Calculated properties

AuFr₅O₂Te (P4/mmm, #123); r2SCAN+rVV10 shifted to the HSE06 gap; ordinary refractive index at 589 nm: 2.03; n (E ∥ c, λ = 589 nm): 2.16
Bi₅AgSr₈ (I-4, #82); r2SCAN+rVV10 shifted to the HSE06 gap; ordinary refractive index at 589 nm: 3.66; n (E ∥ c, λ = 589 nm): 3.14
Mg30NbVO32 (P4/mmm); r2SCAN+U shifted to the HSE06 gap; ordinary refractive index at 589 nm: 1.77; n (E ∥ c, λ = 589 nm): 1.76
C₁₄H₁₃NO₄S (P2₁, #4); r2SCAN+rVV10 shifted to the HSE06 gap; index of refraction at 589 nm along a principal axis tilted 8° from a: 1.70; n (E ∥ b, λ = 589 nm): 1.82; index of refraction at 589 nm almost perpendicular to the ab-plane: 1.90
Na3MnTi2S6 (P-1); r2SCAN shifted to the HSE06 gap; refractive index at 589 nm for light polarized at 54° to b: 2.89; refractive index at 589 nm at 27° to the c axis: 2.71; index of refraction at 589 nm along a principal axis tilted 21° from a: 3.05
VLiKCl₆ (C2, #5); r2SCAN+U+rVV10 shifted to the HSE06 gap; refractive index at 589 nm at 36° to the c axis: 1.92; index of refraction at 589 nm along a principal axis tilted 37° from a: 1.98; n (E ∥ b, λ = 589 nm): 1.99
Bi₃KO₄Cl₂ (Amm2, #38); r2SCAN shifted to the HSE06 gap; index of refraction for a-polarized light (589 nm): 2.23; n (E ∥ b, λ = 589 nm): 2.24; n (E ∥ c, λ = 589 nm): 2.09
ScCuSe₂ (P3m1, #156); r2SCAN shifted to the HSE06 gap; ordinary refractive index at 589 nm: 3.66; n (E ∥ c, λ = 589 nm): 3.62
C₁₀H₁₆CuIN₄S₂ (C2/c, #15); r2SCAN+rVV10 shifted to the HSE06 gap; refractive index at 589 nm at 59° to the c axis: 1.69; index of refraction at 589 nm along a principal axis tilted 29° from a: 1.85; n (E ∥ b, λ = 589 nm): 2.03
RbMgMnTe3 (P21/m); r2SCAN+rVV10 shifted to the HSE06 gap; index of refraction at 589 nm along a principal axis tilted 13° from a: 2.23; n (E ∥ b, λ = 589 nm): 2.27; refractive index at 589 nm at 30° to the c axis: 2.57
U₃NaK₃S₈ (R-3m, #166); r2SCAN+rVV10 shifted to the HSE06 gap; ordinary refractive index at 589 nm: 2.81; n (E ∥ c, λ = 589 nm): 2.05
UTl₃Cl₇ (P1, #1); r2SCAN+U shifted to the HSE06 gap; refractive index at 589 nm at 37° to the c axis: 1.91; index of refraction at 589 nm along a principal axis tilted 36° from a: 1.92; refractive index at 589 nm for light polarized at 41° to b: 1.95
Tl2SrTa2O7 (C2/m); r2SCAN+rVV10 shifted to the HSE06 gap; index of refraction at 589 nm along a principal axis tilted 43° from a: 2.27; n (E ∥ b, λ = 589 nm): 2.31; refractive index at 589 nm at 32° to the c axis: 2.38
ScAgSrTe₃ (C2/m, #12); r2SCAN+rVV10 shifted to the HSE06 gap; index of refraction at 589 nm almost perpendicular to the ab-plane: 3.66; n (E ∥ b, λ = 589 nm): 3.83; index of refraction at 589 nm along a principal axis tilted 5° from a: 3.84
HoSrCsCl₆ (P312, #149); r2SCAN+rVV10 shifted to the HSE06 gap; ordinary refractive index at 589 nm: 1.62; n (E ∥ c, λ = 589 nm): 1.61
C₂₄H₄₀CoN₂Si₂ (P-1, #2); r2SCAN+rVV10 shifted to the HSE06 gap; index of refraction at 589 nm along a principal axis tilted 18° from a: 1.67; refractive index at 589 nm at 28° to the c axis: 1.75; refractive index at 589 nm for light polarized at 58° to b: 1.76
FrNbCl6 (C2/c); r2SCAN+rVV10 shifted to the HSE06 gap; index of refraction at 589 nm almost perpendicular to the ab-plane: 2.11; n (E ∥ b, λ = 589 nm): 2.13; index of refraction at 589 nm along a principal axis tilted 9° from a: 2.14
Sc₃O₄I (Cmcm, #63); r2SCAN shifted to the HSE06 gap; index of refraction for a-polarized light (589 nm): 2.24; n (E ∥ b, λ = 589 nm): 2.22; n (E ∥ c, λ = 589 nm): 2.21
C18H14MnN8O4 (P-1); r2SCAN+rVV10 shifted to the HSE06 gap; index of refraction at 589 nm along a principal axis tilted 42° from a: 1.46; refractive index at 589 nm at 51° to the c axis: 1.85; refractive index at 589 nm for light polarized at 48° to b: 1.89
C₁₀H₁₀BrClN₂OS (P-1, #2); r2SCAN+rVV10 shifted to the HSE06 gap; refractive index at 589 nm for light polarized at 33° to b: 1.62; index of refraction at 589 nm along a principal axis tilted 35° from a: 1.98; refractive index at 589 nm at 16° to the c axis: 2.16
Mo₃Y₂O₁₂ (P-42₁m, #113); r2SCAN shifted to the HSE06 gap; ordinary refractive index at 589 nm: 1.94; n (E ∥ c, λ = 589 nm): 1.97; vs experimental value: refractive index = 2.043 (tetragonal, at 533 nm, along c)
Li3YBr6 (C2); r2SCAN+rVV10 shifted to the HSE06 gap; index of refraction at 589 nm almost perpendicular to the ab-plane: 1.87; index of refraction at 589 nm along a principal axis tilted 3° from a: 1.88; n (E ∥ b, λ = 589 nm): 1.89
SrCo₂P₂O₈ (P-1, #2); r2SCAN+U shifted to the HSE06 gap; refractive index at 589 nm for light polarized at 55° to b: 1.64; index of refraction at 589 nm along a principal axis tilted 38° from a: 1.66; refractive index at 589 nm for light polarized at 39° to b: 1.67
Ga₂MgBiO₆ (C2/c, #15); r2SCAN shifted to the HSE06 gap; index of refraction at 589 nm along a principal axis tilted 28° from a: 1.96; refractive index at 589 nm at 19° to the c axis: 2.46; n (E ∥ b, λ = 589 nm): 2.49